When CHOH on Rh(111) at an initial Cp coverage of 1.3 nm⁻² (surface cell area 1.57 nm²) is calculated with r²SCAN+rVV10//rev-vdW-DF2 (remark: the same calculation in rev-vdW-DF2 missed its lab check on clean surfaces; the slab's lower magnetic state isn't used; the clean surface's cell may differ in width), the E$_{ads}$ − E$_{ads}$(clean surface), positive if weaker is 0.01 eV. We ran HSE06 (relaxed in HSE06) + transition-state theory with r²SCAN prefactors on an O vacancy in amorphous In-Ga oxide (In:Ga = 3:1) (180-atom sample no. 6) (remark: a learned potential made the glass; not checked against measurements; corrected for the glass's own relaxation) and found that its log₁₀ D$_{eff}$ (cm² s⁻¹) at 200 °C, accounting for trapping in charge state 0, with the Fermi level at the conduction-band minimum is -14.0. When the complex formed by a Ti-on-Si substitution and a Mg-on-Si substitution in 4H-SiC (P6$_3$mc) (Si_k–Si_k site pair, M(q = 0) = 2 μ_B, M(q = -1) = 1 μ_B) is calculated with DD-r²SCAN + one-dimensional multiphonon theory with HSE06 coupling (remark: the spin is unsure; from an extrapolated curve; near or past the s-wave limit, so it only shows fast capture; depends on where the coupling is taken; such values missed their lab check badly, and real capture can be far faster), the hole trapping cross-section at room temperature, direct multiphonon mechanism, trap charge -1 before capture is 9.5e-15 cm². We ran r2SCAN on an O atom (bonded to 1 In, 1 Ga and 2 Zn; to 2 In, 1 Ga and 2 Zn without the defect; 2.71 Å from the defect) at interstitial H (charge -1; as a hydroxyl; nearest metals Ga at 2.4 Å, Zn at 2.5 Å, In at 2.6 Å, In at 2.8 Å and In at 2.9 Å) in amorphous phase of In-Ga-Zn-O with 3:1:1 cation stoichiometry (remark: not checked against measurements; a learned potential made the glass; it may ionize in a larger cell; metals trap two of the electrons, and in HSE06 such forms are almost never as stable as charge +1; includes a lasting rearrangement of the glass; without the cell's charged background, about 0.2 eV higher per unit of positive charge; with the core hole its sign may differ) and found that its initial-state O 1s core-level binding energy shift relative to the O average in the defect-free film is -0.41 eV and its change in the atom's initial-state O 1s binding energy on introducing the defect is -0.21 eV. When the reaction Ir(CH2CHCH2)2* + O* → Ir(CH2CHCH2)(CH2CHCH)* + OH* on Ir(100) is calculated with RPBE//rev-vdW-DF2 (remark: this method puts whole depositions too far uphill), the Δ$_r$E for separately adsorbed species is -0.59 eV. We ran r2SCAN on a Ga atom (bonded to 4 O; 3.42 Å from the defect) at an O vacancy holding one H (charge +1; as H on metal; the missing O was bonded to 4 Zn; nearest metals Zn at 1.7 Å, Zn at 1.9 Å, Zn at 2.1 Å, Zn at 2.4 Å and Zn at 3.4 Å) in amorphous oxide of Ga and Zn in the atomic ratio 1:2 (remark: such values missed their lab check; a learned potential made the glass; the sign means little, as η is near 1) and found that its ⁷¹Ga quadrupole coupling constant (C_Q) is 11.6 MHz and its quadrupolar asymmetry parameter η$_Q$ is 0.90. When vacancy-compensated Ho-doped HfO$_2$ (monoclinic, P21/c) with 12.5% Ho on cation sites and 3.12% vacancies on O sites (σ = 0, single SQS configuration, Hf$_{28}$Ho$_4$O$_{62}$) is calculated with r2SCAN (remark: not checked against measurements), the shortest axis of the pseudocubic unit cell is 5.161 Å, the second-longest pseudocubic lattice parameter is 5.203 Å and the max(a$_{pc}$, b$_{pc}$, c$_{pc}$) is 5.322 Å. When a Si dangling bond (backed by three Si) with added H near the interface of HfO2/SiO2 on Si(001) (in the silicon, 0.6 Å away from interface 1 with SiO$_2$, top (001) face) is calculated with r2SCAN (remark: one site in one model; shallow levels aren't counted; a lower structure may be missing), the stable defect charge state q from VBM to CBM of Si is 0.00 e. We ran LAK on r²SCAN geometries on a Ga atom (bonded to 4 O at 1.83 to 1.91 Å) (the higher in coupling of 2 such) in Ga$_2$O$_3$ in the amorphous phase (melt-quench model no. 6, without defects) (remark: such values missed their lab check; a learned potential made the glass) and found that its ⁷¹Ga quadrupole coupling constant (C_Q) is 27.3 MHz. We ran r2SCAN on the 9 non-hydroxyl O atoms (those within 4 Å of the defect) at interstitial H (charge -1; as a hydroxyl; nearest metals Zn at 2.4 Å, Zn at 2.4 Å, Zn at 2.6 Å, Zn at 2.7 Å and Zn at 3.2 Å) in amorphous Ga-Zn oxide (Ga:Zn = 1:1) (remark: not checked against measurements; a learned potential made the glass; metals trap two of the electrons; includes a lasting rearrangement of the glass; without the cell's charged background, about 0.2 eV higher per unit of positive charge) and found that its average initial-state O 1s BE shift vs. the same atoms in the defect-free cell is 0.12 eV. When an O atom (in C8H19N2OW; bonded to H and W, and to Hf of the surface) of the adsorbed product of the step O-W(NtBu)2(NMe2)* + H2O → O-W(NtBu)2(OH)* + HNMe2 (earlier: W(NtBu)2(NMe2)2 binds at O-H and loses NMe2 as HNMe2) on hydroxylated monoclinic HfO$_2$(-111) surface (2.3 terminal OH/nm², 2.3 bridging OH/nm²) (surface coverage 0.76 nm⁻²) is calculated with r²SCAN ΔSCF on r²SCAN+rVV10 geometries (remark: its lab check passed, but had no case like this; the product may have lower forms), the binding energy E$_b$ of the oxygen 1s level with respect to the vacuum level of the surface without adsorbates (calibrated to one measured line) is 537.54 eV, the O 1s core-level shift with respect to the substrate line is 2.34 eV, the O 1s initial-state shift vs. the substrate line is 1.49 eV and the O 1s final-state shift vs. the substrate line is 0.85 eV. When the etch step (*N)2(*NH)SiCl + HCl(g) → (*N)(*NH)SiCl2 + *NH (HCl breaking the Si-N back bond (to *N)) on β-Si3N4(0001) with 6.0 Cl and 6.0 NH per nm² (1.50 nm² cell) is calculated with HSE06-D3(BJ)//r²SCAN+rVV10 with a ωB97M-V cluster correction (remark: r2SCAN+rVV10 missed its lab check on barriers; a higher saddle may lie on the way; the product is barely a minimum; the saddle covers only a later part of the step; the saddle covers only part of the step; the saddle may be that of another motion), the E$_a$,rev is 0.02 eV. When the V_Ti–N complex in cubic TiC (Fm-3m) is calculated with r²SCAN+rVV10 on rescaled r²SCAN geometries (remark: not checked against measurements; the lowest interstitial has a host atom off its site, which may take a high barrier to reach; in the undisturbed crystal it would dissolve less, bind to vacancies much more strongly and perhaps move faster; the lone vacancy reconstructs, with host C displaced off the lattice sites), the base-10 logarithm of the number of vacancies per host atom needed to bind half of the nitrogen atoms at 100 °C is -46.8, the base-10 logarithm of the number of vacancies per host atom needed to bind half of the nitrogen atoms at 400 °C is -25.6 and the base-10 logarithm of the number of vacancies per host atom needed to bind half of the nitrogen atoms at 800 °C is -15.8. We ran transition-state theory on r²SCAN+rVV10 on the reaction O-AlMeCl* + O3 → O-AlCl(CH2-OOOH)* (oxidant's insertion; following O-H* + AlMe2Cl → O-AlMeCl* + CH4; the grafted Al is bonded to one O and one OH of the surface) on hydroxylated α-cristobalite SiO$_2$(101) with 4.9 single silanols per nm² (1.63 nm² surface cell) (remark: not checked against measurements; one determinant describes ozone poorly; the saddle may be that of another motion) and found that its log10 of the surface reaction rate constant in s⁻¹, starting from the adsorbed state, at 300 °C is 8.5 and its log10 of the surface reaction rate constant in s⁻¹, starting from the adsorbed state, at 400 °C is 9.1. When an In atom (bonded to 5 O at 2.06 to 2.18 Å) in amorphous oxide of In and Ga in the atomic ratio 2:1 (melt-quench model no. 6, without defects) is calculated with r²SCAN with semicore states (remark: such values missed their lab check, which had only other elements; a learned potential made the glass), the ¹¹⁵In nuclear quadrupole coupling constant (C_Q) is -190 MHz. When the aqueous cleavage of the Si-As bond of SiH2(OH)-AsH2 (a cluster model of arsenic-doped silicon) by HF2⁻ with NH4⁺ (3 further explicit waters, etchant at 1 mol/L, its parts already together, associative path) is calculated with ωB97M-V/SMD//B3LYP-D4 (remark: this method missed its lab check; in ωB97M-V/SMD it lies below a neighboring minimum, so is no barrier from that side), the free energy of the second transition state (Si–As bond breaking and hydrogen transfer) with respect to the isolated reactants at 25 °C is 39.3 kJ/mol. When yttrium-doped HfO$_2$ in the polar Pca2_1 phase, Y on 6.25% of cation sites with compensating V_O on 1.56% of O sites (in-plane lattice fixed to the polar phase's (001) plane at 0% biaxial strain, most stable orientation of this phase, one Hf$_{30}$Y$_2$O$_{63}$ special quasirandom structure) is calculated with r²SCAN+rVV10, the average effective coordination number of Y is 6.4, the average bond length l$_{av}$ of Y is 2.254 Å, the average effective coordination number of Hf is 6.7, the average bond length l$_{av}$ of Hf is 2.129 Å, the average effective coordination number of O is 3.4 and the average bond length l$_{av}$ of O is 2.133 Å. When a surface Cu atom (bonded to 9 Cu, and to N of the adsorbate; 0.2 Å above the adsorbate-free surface's top heavy atom) beside intact adsorbed HNEt2 on bare Cu(111) surface (surface coverage 1.14 nm⁻²) is calculated with r²SCAN on r²SCAN+rVV10 geometries, the ground-state partial charge on Cu from Bader analysis is 0.16 e and the Bader charge of Cu with the core hole (hole charge included) is 0.66 e. We ran HSE06 on interstitial O near the interfaces of the Si(001)/SiO$_2$/Hf$_{0.5}$Zr$_{0.5}$O$_2$ stack (0.3 Å into the amorphous Hf0.5Zr0.5O2 from interface 2, the first interface of SiO2 with Hf0.5Zr0.5O2, bonded to 1 Hf + 1 O + 1 Zr at charge 0, bonded to 1 Si + 1 Zr at charge -2, Fermi level at the VBM of Si, against O2 molecules) (remark: one site in one model; not checked against measurements) and found that its formation energy, charge state 0 is 1.29 eV. We ran PBEsol ΔSCF on HSE06 geometries on a Si atom (bonded to 3 O at 1.59 to 1.71 Å and 1 N at 1.73 Å; 3.1 Å from the defect's centre; 0.9 Å into the amorphous SiO2 from the interface) at a Ga dangling bond (backed by three N) with added H (charge +2; 0.3 Å into the amorphous SiO2 from the interface) in a stack of SiO2 on GaN(1-100) (remark: atoms' shifts narrowly missed their lab check; one small model of the interface; the passivant doesn't stay bonded at the defect; a bond of the stack has broken; the defect has rebonded away from its first site; the frozen core made Si's shifts 12% too large in test molecules) and found that its core-level shift (CLS) of Si 2p from its mean binding energy inside the pristine (defect-free) amorphous SiO$_2$ is 1.20 eV, its initial-state contribution to the Si 2p core-level shift relative to the mean line position inside defect-free amorphous SiO$_2$ is 1.79 eV and its total minus initial-state Si 2p BE shift, both measured from the mean line inside the amorphous SiO$_2$ with the defect absent is -0.59 eV. We ran LAK on r²SCAN geometries on an O atom (bonded to 1 Ga and 3 Zn; 3.59 Å from the defect) at an O vacancy (charge +2; the missing O was bonded to 4 Zn; nearest metals Zn at 2.0 Å, Zn at 2.2 Å, Zn at 2.6 Å, Zn at 2.9 Å and Zn at 3.3 Å) in amorphous Ga-Zn oxide (Ga:Zn = 1:5) (remark: such values missed their lab check; a learned potential made the glass) and found that its ¹⁷O quadrupole coupling C_Q (eQV_zz/h) is 1.66 MHz. We ran r²SCAN on HSE06 geometries on the complex formed by an Y-on-Hf substitution and a W-on-Hf substitution in ordered Hf$_{0.5}$Zr$_{0.5}$O$_2$ (Pc) (polar orthorhombic phase, Hf and Zr in alternate (001) planes, charge -1, spin 1, about C1 symmetry, nucleus: W with 7 O at 2.03 to 2.29 Å, part of the defect and with the most spin) (remark: transition-metal guests' couplings missed their lab check; the orbital term is left out, and may be large; the isotropic part lacks core polarization; in a test radical the isotropic part was over 25% off the all-electron value) and found that its axial hyperfine parameter b for ¹⁸³W (with A∥ = a + 2b) is 8.11 MHz. We ran r²SCAN+rVV10 on one He atom in amorphous WO3 (at one cell's bottleneck, centred 4.13 Å from the nearest atom of the undisturbed glass, closest contact He to O 4.14 Å, at the transition state) (remark: a learned potential made the glass; its cells are open ones, with large voids; the barrier is only a lower bound for its path; a lower path may be missing; the top is approximate, as no saddle converged) and found that its helium partial charge from Bader analysis is 0.00 e, its maximum displacement d$_{max}$ of any glass atom is 0.01 Å and its glass-network distortion energy ΔE$_{dist}$ is 0.00 eV. When one adsorbed Au atom on a (110)-oriented Mo substrate compressed by 3% along both in-plane directions is calculated with transition-state theory on PBEsol with r²SCAN+rVV10's prefactor (remark: not checked against measurements), the hopping rate per path in the easiest direction at 25 °C is 5e+07 s⁻¹, the hopping rate per path in the easiest direction at 100 °C is 3.1e+08 s⁻¹, the hopping rate per path in the easiest direction at 250 °C is 2.5e+09 s⁻¹ and the hopping rate per path in the easiest direction at 400 °C is 8.1e+09 s⁻¹.